Calculated properties

## NiSi (Pnma), free-standing 0.47 nm diameter [001] nanowire, 8 atoms per repeat, as Ni4Si4
DFT-r2SCAN results
broken-bond fraction of the ideal bulk-truncated structure (bulk bonds ≤ 2.72 Å): 50 %
ratio of undercoordinated to total atoms Nuc/N_tot for the ideal bulk truncation: 100 %

## gas-phase reaction MoF6 + NH3 → MoF5(NH2) + HF
transition-state theory on ωB97M-V//PBE0-D3(BJ) results
remark: not checked against measurements; the barrier from the reactants' complex may be much higher
lg(k′/s⁻¹) at 200 °C and 100 Pa coreactant partial pressure, pseudo-first-order: -5.2
lg(k′/s⁻¹) at 300 °C and 100 Pa coreactant partial pressure, pseudo-first-order: -3.8
lg(k′/s⁻¹) at 400 °C and 100 Pa coreactant partial pressure, pseudo-first-order: -2.8

## gas-phase reaction Ru(iPr-amd)2(CO)2 + NH3 → Ru(NH2)(iPr-amd)(CO)2 + HiPr-amd, iPr-amd: N,N'-diisopropylacetamidinato
ωB97M(2)//PBE0-D3(BJ) results
remark: not checked against measurements
ΔrH(298 K): 148.8 kJ/mol

## gaseous Ru(NH2)3, name: triamidoruthenium
B2GP-PLYP-D3(BJ)//ωB97X-D3(BJ) results
remark: not checked against measurements
vertical IE: 7.76 eV
vertical electron affinity: 0.75 eV
adiabatic electron affinity EA_ad: 0.83 eV
vertical detachment energy (VDE) of the anion: 0.75 eV

## bimolecular gas-phase exchange YCl3 + AlH3 → YHCl2 + AlH2Cl
PW6B95-D3(BJ)//ωB97X-D3(BJ) results
remark: not checked against measurements
reaction enthalpy ΔHr (298 K): 69.8 kJ/mol

## gas-phase reaction ZrF4 → ZrF3 + F
a collision-limit estimate on ωB97M(2)//PBE0-D3(BJ) with Lindemann falloff results
remark: not checked against measurements
log10(k_max / s⁻¹) at 300 °C in 100 Pa N2, with k_max an upper bound on the rate constant: -41.6

## gallium(III) arsenide (GaAs) (No. 216), ordered alloy formed by replacing 1 out of every 4 As atoms with P, modeled as electrically neutral Ga4As3P in a P-43m cell
DFT-PBEsol results
average lattice parameter a referred to the host unit cell: 5.605 Å

## an adlayer of atomic Al on Ir(100), 1.19 nm² cell
optB88-vdW//rev-vdW-DF2 results
remark: not checked against measurements
E_form per adsorbate (mean, 0.8 nm⁻², μ_Al = bulk Al): -2.16 eV
E_form per adsorbate (mean, 3.4 nm⁻², μ_Al = bulk Al): -2.07 eV
E_form per adsorbate (mean, 5.0 nm⁻², μ_Al = bulk Al): -2.06 eV
E_form per adsorbate (mean, 6.7 nm⁻², μ_Al = bulk Al): -2.05 eV
E_form per adsorbate (mean, 8.4 nm⁻², μ_Al = bulk Al): -1.84 eV
E_form per adsorbate (mean, 10.1 nm⁻², μ_Al = bulk Al): -1.68 eV

## the gas-phase reaction InH2(OEt) → InH(OEt) + H
PBE0-D3(BJ) results
In-H bond length to the leaving ligand in the reactant: 1.715 Å
total Wiberg-Mayer bond order to the dissociating ligand: 0.91
reciprocal of the compliance constant of the bond that breaks: 193 N/m
net charge on the dissociating ligand in the undissociated reactant from Bader analysis: -0.34 e
non-ZPE-corrected dissociation energy to fragments in their unrelaxed geometries: 295 kJ/mol

## clean (001) face of HfO2 in the monoclinic phase
r2SCAN ΔSCF on r2SCAN+rVV10 geometries results
remark: its lab check passed, but had no case like this; the surface is metastable, as it has a lower form
O 1s core-level binding energy of an interior atom about 5 Å below the surface (relative to vacuum, calibrated against one experimental peak): 536.05 eV

## amorphous In-Ga-Zn-O (In:Ga:Zn = 10:1:1), O atom (bonded to 4 In at 2.17 to 2.28 Å), pristine, quenched model 1
r2SCAN with semicore states results
remark: such values missed their lab check; a learned potential made the glass
NQCC C_Q for ¹⁷O: -1.34 MHz

## bare (10-10)-oriented AlN substrate, etch step HF(g) → F (on 1 Al) + H (on 1 N) (HF splitting its H-F bond, starting over Al and N), A_cell = 0.93 nm²
HSE06-D3(BJ)//r2SCAN+rVV10 results
remark: not checked against measurements
ΔE (separated reactants → product): -3.60 eV

## bare ruthenium(0001), reaction HfI4 → HfI4* (between the inhibitors) at a full inhibitor layer of butanal (bound by butanal → C4H7O* + ½ H2; 3.8 per nm²), cell footprint 1.57 nm², gas pressure set to 10 Pa
transition-state theory on rev-vdW-DF2//r2SCAN+rVV10 results
remark: not checked against measurements; from a constrained structure, not a true saddle; the inhibitors move aside, over an unknown barrier; the top may be a constrained point on the way into the layer; with estimated vibrations
log10 of the net turnover frequency in s⁻¹ at 150 °C, neglecting competing reactions: -0.5
log10 of the net turnover frequency in s⁻¹ at 250 °C, neglecting competing reactions: -0.8
log10 of the net turnover frequency in s⁻¹ at 350 °C, neglecting competing reactions: -1.0

## I-covered Cu(100) at a coverage of 7.9 I atoms/nm², starting from the clean surface, 1.01 nm² slab cell
r2SCAN+rVV10 results
remark: a rebuilt layer, which a real surface needn't reach
pre-modification mean Bader charge of surface Cu that becomes bonded to 1 added I: -0.01 e
mean atoms-in-molecules (AIM) Bader charge after the modification for surface Cu having 1 added I in its coordination shell: 0.11 e
pre-modification average Cu–Cu back-bond distance (bonds that remain unbroken) at surface Cu sites that bind 1 added I: 2.502 Å
avg. Cu-Cu back bond length, modified surface, intact bonds, surface Cu with 1 added I: 2.521 Å

## a-Si3N4 surface bearing 4.3 NH2 groups and 4.3 NH groups per nm², Mo(CO)6 adsorbed on a full inhibitor layer of butyltrihydroxysilane (bound by Si(nBu)(OH)3 + NH2* → SiC4H11O3* + NH3; 3.4 per nm²), in-plane cell area 1.16 nm²
r2SCAN+rVV10 results
remark: one patch of a glass that a learned potential made; the slab has a lower form
minimum interatomic distance between O of the adsorbed molecule and H of the inhibitor layer: 2.05 Å
height of the precursor's Mo relative to the undisturbed layer's topmost non-H atom: 1.8 Å
net molecular charge in the adsorbed state (Bader partitioning): -0.02 e

## diffusion of the Al self-interstitial along the coincidence interface of NiAl(110) with two sheets of graphene, matched at 9:20 surface cells, rotated by 30°, graphene strained by 0.8% and -1.2%
r2SCAN+rVV10 results
remark: the same calculation in r2SCAN missed its lab check; an idealized interface; the defect's lowest form includes an antisite, and might come apart
defect segregation energy with respect to bulk NiAl (negative = bound): -4.80 eV

## interstitial Na atom in the vicinity of the SiO2/Si3N4 interface, 2.9 Å into the amorphous SiO2 from interface 2, bonded to 6 O at charge +1, Fermi level at the VBM of amorphous Si3N4, against bcc Na
DFT-HSE06 results
remark: one site in one model; a hybrid's energy for a metal is a doubtful reference; not checked against measurements
E_form(q = +1): -3.51 eV

## cleavage of the Si–O bond by H3PO4 in water for the SiF3-OSi(OH)2F cluster model of SiO2, 3 additional explicit water molecules, 1 M etchant, associative mechanism
LC-ωPBE-D3(BJ)/SMD//B3LYP-D4 results
remark: this method missed its lab check
ΔG‡(25 °C, largest rise from reactants or any earlier minimum): 39.2 kJ/mol
common logarithm of the transition-state theory (TST) rate per bond per second in 1 molar etchant at 25 °C: 5.9

## gaseous AlMe(O2CH), name: (formato)(methyl)aluminium
ωB97M-V//ωB97X-D3(BJ) results
E(cation, optimized) − E(cation, neutral geometry): -1.07 eV
energy of the relaxed, rearranged anion relative to the anion at the neutral geometry: -0.54 eV

## Mg in place of one Si atom 3.1 Å below the Ni-terminated δ-Ni2Si(100) surface, axes b < a < c
rev-vdW-DF2 results
remark: this method missed its lab check on pure metals
energy of the impurity at this site relative to the same kind of site 3.5 Å deep (negative means more stable here): 0.14 eV

## a-SiO2 (4.1 OH/nm²), reaction C5H9O2* + H2 → tBuCOOH + H* at a full inhibitor layer of pivalic acid (bound by tBuCOOH + OH* → C5H9O2* + H2O; 2.8 per nm²), cell footprint 1.45 nm², gas pressure set to 10 Pa
transition-state theory on ωB97M-V//r2SCAN+rVV10 results
remark: r2SCAN+rVV10 missed its lab check on layers' densities and losses; one patch of a glass that a learned potential made; the slab has a lower form
kB T² d ln k/dT for the reaction from the adsorbed state at 250 °C: 2.07 eV
log10 of the forward rate constant from the adsorbed state (s⁻¹) at 250 °C: -10.1
log10(k_rev/s⁻¹) at 250 °C: -0.1
log10 of the first-order rate constant for desorption of the gaseous product in s⁻¹ at 250 °C: 12.7
log10 of the reaction probability at 250 °C: -22.4

## CCCHO* → HCO* + C2* on Mo(111)
rev-vdW-DF2 results
remark: this method missed its lab check
reaction barrier measured from the adsorbed reactant: 0.36 eV

## bare (100) face of TiN, reaction Zr(NMe2)4 → C8H23N4Zr* + H* (by C-H scission, with the H going to the surface's N; Zr(NMe2)4 = tetrakis(dimethylamido)zirconium), cell footprint 1.16 nm², gas pressure set to 10 Pa
transition-state theory on optB88-vdW//r2SCAN+rVV10 results
remark: r2SCAN+rVV10 missed its lab check on sticking probabilities; the product can fall back, so it assumes a further step that takes 1 s; with estimated vibrations
log10 of the net turnover frequency in s⁻¹ at 150 °C, neglecting competing reactions: -15.2
log10 of the net turnover frequency in s⁻¹ at 250 °C, neglecting competing reactions: -12.6
log10 of the net turnover frequency in s⁻¹ at 350 °C, neglecting competing reactions: -10.8
log10 of the net turnover frequency in s⁻¹ at 450 °C, neglecting competing reactions: -9.7

## 3C-silicon carbide, I-for-C substitution
DFT-r2SCAN results
unpaired electron count at charge +3: 0.0
unpaired electron count at charge +2: 1
unpaired electron count at charge +1: 0.0
I local moment for q = +2 (PAW sphere): 0.01 μ_B

## amorphous InGaZnO4 (a-InGaZnO4), Zn atom (bonded to 4 O; to 5 O without the defect; 2.57 Å from the defect) at an O vacancy (charge +2; the missing O was bonded to 2 In and 2 Zn; nearest metals Zn at 2.1 Å, In at 2.3 Å, In at 2.4 Å, Zn at 2.6 Å and Ga at 3.2 Å)
HSE06 on r2SCAN geometries results
remark: such values missed their lab check; a learned potential made the glass
QCC C_Q for Zn-67: 23.7 MHz

## BF3 on rutile-phase SnO2(110) bearing 4.7 singly coordinated OH and 4.7 bridging OH per nm², intact molecule, surface coverage 0.78 nm^-2
r2SCAN+rVV10 results
remark: a bond of the surface opens
surface deformation energy: 0.79 eV
adsorbate deformation energy: 1.73 eV
adsorbate-slab interaction energy, excluding deformation energies: -3.85 eV
non-local van der Waals contribution to the adsorption energy: -0.23 eV
ΔE_ZPE on adsorption: 0.03 eV
largest harmonic wavenumber of the adsorbed species: 1189 cm-1

## amorphous In-Ga-Zn oxide (In:Ga:Zn = 1:1:4), Ga atom (bonded to 4 O; 3.91 Å from the defect) at interstitial H (charge -1; as a hydroxyl; nearest metals Zn at 2.4 Å, Zn at 2.6 Å, Zn at 2.6 Å, Ga at 2.7 Å and In at 2.7 Å)
DFT-r2SCAN results
remark: such values missed their lab check; a learned potential made the glass; the structure isn't a minimum in HSE06; it may ionize in a larger cell; metals trap two of the electrons, and in HSE06 such forms are almost never as stable as charge +1; the sign means little, as η is near 1
quadrupole interaction constant C_Q of the ⁷¹Ga nucleus: 10.1 MHz
quadrupolar asymmetry parameter ηQ: 0.94

## gas-phase dissociative ionization e⁻ + In(acac) → In⁺ + acac + 2 e⁻, acac: acetylacetonato
ωB97M-V//ωB97X-D3(BJ) results
remark: not checked against measurements
thermodynamic threshold energy at 0 K: 9.61 eV

## initially bare RuAl(110), after adsorbing 16.0 Cl per nm², 1.00 nm² cell
r2SCAN+rVV10 results
remark: a rebuilt layer, which a real surface needn't reach; from a provisional projection; r2SCAN+rVV10's magnetism here may be an artefact
⟨ICOHP⟩ of intact Al–Ru back bonds, before modification, surface Al sites taking up 1 added Cl: -1.89 eV
bond-averaged ICOHP for intact back bonds from surface Al with 1 added Cl to neighboring Ru, after modification: -1.62 eV

## the gas-phase ion-pair formation e⁻ + GaH(OH2) → Ga(OH2)⁺ + H⁻ + e⁻
r2SCAN-D4//ωB97X-D3(BJ) results
remark: not checked against measurements
thermodynamic threshold energy at 0 K: 7.40 eV

## clean (110) surface of tungsten, Zn atom (in C2H5Zn; bonded to C, and to 3 W of the surface) of reacted ZnEt2 (split into C2H5Zn (on W) and C2H5 (on W)), adsorption density 0.88 nm⁻²
r2SCAN ΔSCF on r2SCAN+rVV10 geometries results
remark: its lab check passed, but had no case like this; its calibration, in a metal, may not carry over; other products may be lower
zinc 2p3/2 electron binding energy below the Fermi level after calibration against a single experimental peak: 1020.95 eV

## sapphire (aluminum oxide), Co at an interstitial site, lowest formation energy configuration for each q
DFT-HSE06 results
remark: not checked against measurements
lowest principal elastic dipole moment at charge +3 and EF = Ev (positive sign: defect expands the lattice): 5.9 eV
intermediate principal value of the elastic dipole tensor (positive = expansive) for charge state +3, Fermi level at the VBM: 5.9 eV
P_max(q = +3, EF = E_VBM), largest eigenvalue of the elastic dipole tensor (positive = expansion): 46.0 eV